Simulation summary

| Formula | Space group | System | Functional | Calculated smallest direct gap [eV] | experimental value |
|---|---|---|---|---|---|
| InAlN2 | P3m1 | -0.8% biaxial strain in the (0001) plane | DFT-r2SCAN | 1.342 | Al0.5In0.5N (alloy, wurtzite, P63mc): optical gap = 2.56 eV (film, sputtered on sapphire, degenerate n-type 10^20-10^21 cm-3, Burstein-Moss shifted) |
| cubic SrF₂ | Fm3̄m | at 20 GPa | DFT-PBE | 7.969 | - |